At the DFT-LDA level, A15 Mo3Ga (Pm-3n) (-1% biaxial strain in the (001) plane) shows a density of electronic states g(E) within roughly 0.2 eV on either side of the Fermi level of 0.460 states/eV per atom.
At the GGA-PBEsol level, ScPb<sub>2</sub>TaO<sub>6</sub> (Pmm2) (+1% biaxial strain in the (001) plane, other dimensions held) shows a computed minimum vertical band gap of 2.737 eV.